Simulation summary

| Crystal | Case | Theory | Remark | Result |
|---|---|---|---|---|
| CoSi$_2$(111) without adsorbates, its outer trilayer consisting of one Co plane between two Si planes | surface Si atom (bonded to 3 Co and 2 Si, and to N of the adsorbate; 0.1 Å above the adsorbate-free surface's top heavy atom; one of 3 alike) beside intact adsorbed Hf(NEtMe)4, coverage 0.91 per nm² | PBEsol ΔSCF on r²SCAN+rVV10 geometries | its lab check passed, but had no case like this | core-level Si 2p3/2 binding energy (from the Fermi level, calibrated to one measured line) 99.55 eV; core-level Si 2p3/2 binding-energy shift (relative to the substrate's own line) -0.02 eV |
| beta-silicon nitride | O interstitial defect neighboring Ge substituting for Si, charge 0, atom: N with 1 O at 1.51 Å, 2 Si at 1.77 to 1.83 Å and 1 Ge at 1.88 Å, 1.5 Å from the defect | PBEsol ΔSCF on r²SCAN geometries | such values missed their lab check | core-level N 1s binding-energy shift (relative to the same site in the perfect crystal) 2.30 eV; core-level N 1s binding-energy shift (relative to the mean over N's sites in the perfect crystal) 2.40 eV |